With HSE06 on r²SCAN geometries, we obtain for the 60 Ga atoms in gallium zinc oxide (amorphous, 5 Ga per 1 Zn) (melt-quench model no. 6, without defects) (remark: such values missed their lab check; a learned potential made the glass) a mean size of the quadrupole coupling C_Q of ⁷¹Ga (over all) of 16.1 MHz, a mean size of the quadrupole coupling C_Q of ⁷¹Ga (over the 43 bonded to 4 O) of 17.1 MHz, a mean size of the quadrupole coupling C_Q of ⁷¹Ga (over the 14 bonded to 5 O) of 12.5 MHz and a mean size of the quadrupole coupling C_Q of ⁷¹Ga (over the 3 bonded to 6 O) of 19.9 MHz.
With ωB97M-V with measured sublimation enthalpies and rev-vdW-DF2's formation energy of the solid, we obtain for the reaction 5 Mo(CO)6(g) + 3 SiH3CH3(g) → Mo5Si3(s) + 30 CO(g) + 3 H2(g) + 3 CH4(g) (remark: this method missed its lab check) a reaction enthalpy at 298 K of 6.73 eV.
Calculations on N(O)–Sn(In) in c-diindium trioxide (charge +1, spin 1/2, on the In site with 6 O at a mean 2.18 Å, about C1 symmetry, nucleus: O with 1 Sn at 2.11 Å and 3 In at 2.21 to 2.29 Å, 2.82 Å from the atom with the most spin) with HSE06 yield a net p spin on the atom (in its PAW sphere) of 0.036 electrons.
With r2SCAN, we obtain for TaAl3 (I4/mmm) (D022 structure, under a constant hydrostatic tension of 2 GPa, in tension along [001], other stresses relaxed, stress and strain counted from the hydrostatic state) (remark: past the first instability in r2SCAN) a distance between the Ta-Al neighbours that the load stretches most (at 15% tensile strain) of 3.105 Å, a distance between the Ta-Al neighbours that the load stretches most (at 17.5% tensile strain) of 3.146 Å, a distance between the Ta-Al neighbours that the load stretches most (at 20% tensile strain) of 3.187 Å, a distance between the Ta-Al neighbours that the load stretches most (at 22.5% tensile strain) of 3.229 Å, a distance between the Ta-Al neighbours that the load stretches most (at 25% tensile strain) of 3.272 Å and a distance between the Ta-Al neighbours that the load stretches most (at 27.5% tensile strain) of 3.315 Å.